* hydroxylated monoclinic HfO2(-111) with terminal and bridging OH densities of 2.3 and 2.3 nm⁻² respectively, band of the antisymmetric Hf-O stretch of O bonded to three Hf and Ti (mixed with the Hf-O stretch of O bonded to Hf and Ti; Ti-O stretch of O bonded to three Hf and Ti; one mode per cell) at the reacting site after the step O-H* + TiCl4 → O-TiCl3* + HCl, 1.3 nm² cell: r2SCAN+rVV10 (remark: not checked against measurements; the product may have lower forms; less sure, as it couples to atoms that were held) infrared intensity (per cell, field normal to the surface) 0.1 km/mol
* α-cristobalite SiO2(101) surface with 4.9 single silanol groups per nm², band of the Ge-O stretch of OH bonded to Ge (one mode per cell) at the reacting site before the step Ge-O-H* + Hf(NMe2)4 → Ge-O-Hf(NMe2)3* + HNMe2 (earlier: GeCl4 binds at O-H and loses Cl as HCl, then H2O replaces the grafted group's Cl with OH, releasing HCl (three times)), 1.6 nm² cell: PBEsol (remark: not checked against measurements; rough, from few k-points) infrared intensity (per cell, summed over both in-plane directions) 57 km/mol
* Si(100)-(2×1), with one H on each dimer atom, band of the symmetric C-H stretch of CH3 bonded to N (2 modes per cell) at the reacting site after the step Si-H* + Mo(NtBu)2(NMe2)2 → Si-Mo(NtBu)2(NMe2)* + HNMe2, 1.2 nm² cell: r2SCAN+rVV10 (remark: not checked against measurements; the product may have lower forms) infrared intensity (per cell, field normal to the surface) 31 km/mol
* hydroxylated α-Al2O3(0001) surface with 15.3 bridging OH groups per nm², band of the antisymmetric Al-O stretch of O bonded to two Al and Hf (mixed with the skeletal bend at Hf bonded to Cl and three O; 3 modes per cell) at the reacting site after the step O-H* + (O)2HfCl2* → (O)3HfCl* + HCl (earlier: HfCl4 binds at O-H and loses Cl as HCl, then the grafted group loses Cl as HCl to another O-H), 1.4 nm² cell: PBEsol (remark: not checked against measurements; the product may have lower forms; less sure, as it couples to atoms that were held; rough, from few k-points) infrared intensity (per cell, summed over both in-plane directions) 710 km/mol